ordered ZnS0.625Se0.375 [P3m1], -1% uniaxial strain along [1-100]
functional: r²SCAN
V/N: 21 A^3/atom

ordered Mg0.125Zn0.875O [Pm], -1% uniaxial strain along [001]
functional: GGA-PBE
unit cell dimension a: 5.291 Å
lattice constant b: 3.300 Å
unit-cell edge length c: 11.24 Å
density ρ: 5.159 g/cm3
average nearest-neighbor distance ⟨dNN⟩: 1.993 Å
d_min(O–first shell): 1.979 Å